- Mo(PF₂)₂(PF₃)₃* → Mo(PF₂)₂(PF₃)₂* + PF₃* on Mo(110): harmonic transition-state theory on optB88-vdW//rev-vdW-DF2 (remark: the same calculation in rev-vdW-DF2 missed its lab check on barriers; a bond is so stretched that an adsorbate may be little more than its pieces; the barrier may be too low, as DFT didn't follow the whole path) log10 of the forward rate constant in s⁻¹ (200 °C) 10.4, log10 of the forward rate constant in s⁻¹ (300 °C) 10.8, log10 of the forward rate constant in s⁻¹ (400 °C) 11.1